Simulation summary

elemental silicon-III, sheared by +1.8% between the [001] and [110] axes by DFT (PBEsol) -> energy relative to the unstrained cell 1.169 meV/atom, shear stress 1.160 GPa
SrCaO2 in I41/amd, -1.5% uniaxial strain along [110] by r2SCAN+D3(BJ)-ATM -> energy relative to the unstrained cell 1.800 meV/atom, uniaxial stress, positive in tension -2.512 GPa
Fr2NbSeCl5 in I4mm, uniaxially strained by +1.5% along [001] by DFT (PBEsol) -> energy relative to the unstrained cell 0.237 meV/atom, uniaxial stress, positive in tension 0.147 GPa
HgMg3Te4 in Amm2, +2% uniaxial strain along [001] by DFT (PBEsol) -> energy relative to the unstrained cell 0.865 meV/atom, uniaxial stress, positive in tension 0.426 GPa
FeB-type TiSi in Pnma, +1% biaxial strain in the (001) plane, other dimensions held by MACE-MPA-0 (machine-learned potential) -> energy relative to the unstrained cell 3.142 meV/atom, mean in-plane stress, positive in tension 3.338 GPa
HgCd3O4 in Pmmm, uniaxially strained by +1.5% along [010] by BEEF-vdW -> energy relative to the unstrained cell 0.801 meV/atom, uniaxial stress, positive in tension 1.282 GPa
NbPd4 in I4/m, biaxially strained by -1.5% in the (001) plane by PET-OMat-S (machine-learned potential) -> energy relative to the unstrained cell 3.544 meV/atom, mean in-plane stress, positive in tension -2.523 GPa
Hf2N2S in P-3m1, uniaxially strained by +0.75% along [0001] by vdW-DF-cx -> energy relative to the unstrained cell 0.549 meV/atom, uniaxial stress, positive in tension 1.628 GPa
Y2CN2O2 in P-3m1, biaxially strained by +1.5% in the (0001) plane by DFT (PBEsol) -> energy relative to the unstrained cell 3.843 meV/atom, mean in-plane stress, positive in tension 3.106 GPa
AgInAt4 in I-4, +1.6% (001) biaxial strain, out-of-plane dimension fixed by DFT (r2SCAN) -> energy relative to the unstrained cell 0.978 meV/atom, mean in-plane stress, positive in tension 0.200 GPa
Ba3SrTa2O9 in P-3m1, +2% biaxial strain in the (0001) plane, other dimensions held by PET-OMat-S (machine-learned potential) -> energy relative to the unstrained cell 9.799 meV/atom, mean in-plane stress, positive in tension 4.657 GPa
K2PtSe2 in Immm, +2.25% shear strain between [100] and [010] by DFT (PBEsol) -> energy relative to the unstrained cell 0.769 meV/atom, shear stress 0.414 GPa